First-principles data

| compound | case | theory | height of W above the clean surface's top atoms [Å] | displacement of W from the lattice site [Å] | distance from W to the nearest Ti [Å] | distance from W to the nearest Si [Å] | Bader charge of W [e] | largest displacement of a host atom [Å] |
|---|---|---|---|---|---|---|---|---|
| W substituting for one Si atom at a depth of 4.6 Å in Si/Ti-terminated C54-TiSi₂(131) | axes a < b < c | rev-vdW-DF2 | -4.79 | 0.22 | 2.56 | 2.61 | -0.29 | 0.11 |